{"compound": "sodium beryllate", "space_group": "Ibam", "system": "ion: Na, by: vacancy, directions: 1", "method": "r2SCAN (on a learned potential's structures, which DFT didn't relax again where its forces were small, with any size correction from that potential's own relaxations)", "activation energy for sodium migration by the vacancy mechanism along the most favourable path [eV]": 0.01}